aluminium oxide (Al2O3), (100)-oriented slab, ~12 Å thick, outermost Al replaced by In by HSE06@PBE → ionization potential 7.71 eV
ScCoTe (F-43m), (110) surface, 4.2 Å film by PBEsol → ionization potential 3.51 eV
B2AsSb (R3m, No. 160), (11-20) surface plane, t_film = 3.5 Å by PBE+D4 → ionization potential 4.95 eV
CdCl2, sheet by HSE06 → ionization potential 8.90 eV
rhombohedral Bi2Te3 (R-3m), sheet, 1 layer by r2SCAN+D3(BJ) → ionization potential 5.61 eV [experimental value: Bi2Te3 (R-3m): ionisation energy 5.3 eV (photoemission threshold)]
B1 potassium fluoride, (001) surface plane, t_film = 8.1 Å by r²SCAN → ionization potential 6.36 eV [experimental value: KF (Fm-3m): ionisation energy 10.44 eV (photoelectric threshold)]
GaAlAs2 (Pmn21, No. 31), (110) surface plane, t_film = 7.2 Å by LDA → ionization potential 4.55 eV
Ga2TeSe (Cm, No. 8), two-dimensional crystal, 1L by HSE06@PBE (remark: doubtful) → ionization potential 5.66 eV
SnGe2Se3 (P3m1, No. 156), (11-20) surface plane, t_film = 6.0 Å by PBEsol → ionization potential 4.60 eV
hafnium zirconate (HfZrO4) (P21/m, No. 11), (010) surface plane, t_film = 5.4 Å by PBE → ionization potential 5.88 eV
indium(III) nitride (InN), (11-20) surface plane, t_film = 5.3 Å by PW91 → ionization potential 5.24 eV
Ge2Si (Imma, No. 74), (100) surface plane, d_slab = 5.9 Å, hydrogen termination by PBEsol → ionization potential 4.64 eV
hafnium dioxide (HfO2) (P42/nmc, No. 137), (100) surface plane, t_film = 7.0 Å by LDA → ionization potential 6.02 eV
Hf3S5Se (R3, No. 146), two-dimensional crystal, 3 layers thick by LDA → ionization potential 6.38 eV
In2AlP2Sb (Imm2, No. 44), (100) surface plane, t_film = 8.4 Å by PBEsol → ionization potential 4.95 eV
cadmium(II) telluride (CdTe), (110)-oriented slab, thickness ≈ 9 Å by PBE → ionization potential 5.18 eV
NaCl, (110) film, about 8 Å thick, with Li for the outermost Na by LAK → ionization potential 7.32 eV
Cd3SeTe2 (I-4m2, No. 119), (100) surface plane, t_film = 9.0 Å by PBEsol → ionization potential 5.34 eV
alpha-cristobalite germanium oxide, (001) surface plane, t_film = 7.2 Å by PBEsol → ionization potential 8.05 eV
HfSnS2Se2 (Pm), sheet, 2 layers by HSE06 (remark: doubtful) → ionization potential 6.29 eV
orthorhombic strontium dihydride, (001) surface plane, t_film = 18.0 Å by optB88-vdW → ionization potential 4.64 eV
ZrSiC2 (R3m, No. 160), (11-20) surface plane, t_film = 9.9 Å by PBEsol → ionization potential 3.66 eV
PbTiBr6 (R3), sheet, 2 layers by PBEsol (remark: doubtful) → ionization potential 6.87 eV
SnGeS2 (Pmc21, No. 26), two-dimensional crystal, 1L by rev-vdW-DF2 (remark: doubtful) → ionization potential 4.83 eV